Simulation summary

When orthorhombic ordered MoAs0.5P0.5 (space group Pmm2) (2 + 2 superlattice) is calculated with DFT (r2SCAN), the mean As–neighbor distance (6 nearest neighbors) is 2.535 Å. We ran DFT (r2SCAN) on HfFeZn2Ag2 (space group Imm2) (1 + 1 superlattice) and found that its Poisson's ratio (Voigt–Reuss–Hill average) is 0.301, its polycrystalline P-wave velocity is 4.434 km s⁻¹, its speed of sound (shear waves, polycrystal) is 2.363 km s⁻¹ and its elastic Debye temperature θD is 311.0 K. When tetragonal beryllium aluminum telluride (BeAl2Te4) (space group I-4) is calculated with DFT (r2SCAN), the harmonic average of the effective mass of holes over crystal directions is 0.364 m_0. When orthorhombic Ti-Cd-Au compound Ti4CdAu (space group Pmmn) (2 + 2 superlattice) is calculated with hybrid DFT (HSE06), the atomic volume is 17.5 Å^3/atom.